Compound  Method  Remark  d$_{TS}$(Ni-Cl), breaking bond [Å]  d$_{TS}$(Cl-Si), forming bond [Å]  Imaginary frequency of the transition state (magnitude, rigid slab) [cm⁻¹]  net QTAIM charge on the adsorbate in the transition state [e]  Zero-point energy correction to the forward activation energy [eV]
reaction NiCl2* + SiH3* → NiCl* + SiH3Cl* on Ni-terminated δ-Ni2Si(100) (axes b < a < c)  rev-vdW-DF2  further bonds break past the saddle  2.94  2.52  83  -0.52  0.00